When SnO2 in Pbca, orthorhombic is calculated with r²SCAN, the highest zone-centre vibration of the computed cell is 739.5 cm⁻¹.

When Nb3N5 in Cmcm, orthorhombic is calculated with PBEsol, the highest zone-centre vibration of the computed cell is 832.1 cm⁻¹.

We ran revPBE0 on Bi2AlGaO6 in Cm and found that its highest zone-centre vibration of the computed cell is 735.6 cm⁻¹.

When Ta4Sr2Ca3Ba3O18 in P-6, hexagonal is calculated with MACE-MPA-0 (machine-learned potential), the highest zone-centre vibration of the computed cell is 793.1 cm⁻¹.

We ran HSE06 on Ca3Al2GaSi2TaO14 in C2, monoclinic and found that its highest zone-centre vibration of the computed cell is 1008 cm⁻¹ and its energy of mixing from Ca3Ga3Si2TaO14 and Ca3Al3Si2TaO14 in the P321 structure is 0.459 meV/atom.

When CdZnSSe in Cm, monoclinic is calculated with PET-OMat-S (machine-learned potential), the highest zone-centre vibration of the computed cell is 280.0 cm⁻¹ and the energy of mixing from Cd2SSe and Zn2SSe in the Cm structure is 10.11 meV/atom.

We ran LDA on KInH2 in Cmcm and found that its highest zone-centre vibration of the computed cell is 1499 cm⁻¹.

When Rh2TiGe in I4/mmm, tetragonal is calculated with SevenNet-0 (machine-learned potential), the highest zone-centre vibration of the computed cell is 219.2 cm⁻¹.

We ran PBEsol on FeO2 in P42nm, tetragonal (+0.8% uniaxial strain along [100]) and found that its highest zone-centre vibration of the computed cell is 759.1 cm⁻¹, its largest spin moment on one atom is 1.376 μB, its energy relative to the unstrained cell is 0.155 meV/atom and its uniaxial stress, positive in tension is 0.727 GPa.

We ran PBEsol on AsNO in Cc, monoclinic and found that its highest zone-centre vibration of the computed cell is 972.2 cm⁻¹.

We ran SevenNet-0 (machine-learned potential) on kesterite SnCu2BeS4 and found that its highest zone-centre vibration of the computed cell is 519.7 cm⁻¹.

When PbSn3S4 in Cmmm is calculated with PBEsol, the highest zone-centre vibration of the computed cell is 235.0 cm⁻¹.

We ran optB88-vdW on Pt2Ge2TeS in P21, monoclinic and found that its highest zone-centre vibration of the computed cell is 275.1 cm⁻¹ and its energy of mixing from PtGeTe and PtGeS in the P213 structure is 68.20 meV/atom.

We ran r²SCAN on ZnMg2O3 in Immm, orthorhombic and found that its highest zone-centre vibration of the computed cell is 567.4 cm⁻¹.

We ran r2SCAN+D3(BJ) on MoMgSr2O6 in Fm-3m, cubic and found that its highest zone-centre vibration of the computed cell is 853.6 cm⁻¹.

We ran MACE-MPA-0+D3(BJ) (machine-learned potential) on BiSbTe3 in C2/m, monoclinic and found that its highest zone-centre vibration of the computed cell is 171.6 cm⁻¹ and its energy of mixing from Sb2Te3 and Bi2Te3 in the P-3m1 structure is 0.939 meV/atom.